First-principles data

Within DFT-r2SCAN, a Ga atom (bonded to 4 O at 1.80 to 1.93 Å) in a-InGaZnO₄ at a low density of 4.75 g/cm³ (defect-free, quenched sample 2) (remark: such values missed their lab check; a learned potential made the glass) is found to have a ⁷¹Ga C_Q of 24.6 MHz and an electric-field-gradient (EFG) asymmetry η of 0.67.